Simulation summary

NbWCo10 (P312), at 4.5 GPa by DFT-r2SCAN → volume 11.4 Å³ per atom
eta-AuSn4 (#68), +2.25% shear, axes [100] and [010] by DFT-r2SCAN → density of states within about 0.2 eV of the Fermi level 0.401 states/eV per atom, shear stress 0.211 GPa
orthorhombic ordered Cd0.5Hg0.5Se0.25Te0.75 (#42) by DFT (LDA) (remark: doubtful: it includes the strain energy of another functional's geometry) → formation energy -0.27 eV per atom
rhombohedral BaCaBiBr (#166) by SevenNet-0 (machine-learned potential) → formation energy -1.44 eV per atom